DFT results

a-InGaZnO (In:Ga:Zn = 5:1:3), Zn atom (bonded to 5 O at 1.98 to 2.30 Å), defect-free, quenched sample 2 by r2SCAN with semicore states (remark: such values missed their lab check; a learned potential made the glass) -> ⁶⁷Zn quadrupolar coupling constant C_Q -8.5 MHz